Simulation summary

We ran HSE on the (010) surface plane of Sr5N2S2 (No. 12) (4.9 Å thick layer) and found that its calculated band gap is 1.6 eV.